cubic Nb6PtAl (Pm-3, No. 200)
functional: PBEsol
V/N: 16.9 Å^3/atom

InAl2As3 (P3m1), on the lattice of InAl2Sb3
functional: PET-MAD-S 1.6 (machine-learned potential)
Hill shear modulus: 27.48 GPa
Young's modulus E in the Hill approximation: 57.89 GPa
elastic stiffness constant C11: 59.16 GPa
elastic stiffness constant C12: 4.12 GPa
elastic stiffness constant C13: 0.84 GPa
elastic stiffness constant C33: 64.50 GPa

hexagonal Hf3Ti2Si3 (P6_3/mcm, No. 193)
functional: LDA
calculated band gap: 0.00 eV

trigonal YbMn2SbBi (P3m1, No. 156), +0.8% [0001] uniaxial strain
functional: PBEsol
average lateral strain: -0.279 %

rhombohedral TiWN2 (R-3m, No. 166), at 3 GPa
functional: PBEsol
V/N: 9.5 Å^3/atom

orthorhombic TlInZr2O6 (Amm2, No. 38)
functional: PBEsol
remark: doubtful
mh* (harmonic average over directions): 0.959 mₑ

Mo2SSeTe2 (P-6m2), P-6m2 order with 0% unlike pairs
functional: PET-OMat-S (machine-learned potential)
remark: doubtful: it includes the strain energy of another functional's geometry
ΔE relative to the P3m1 configuration: 2.238 meV/atom

ZrSnS2Se2 (Pm), +3.6% biaxial strain in the (100) plane
functional: PBE+D3(BJ)
V/N: 24.6 Å^3/atom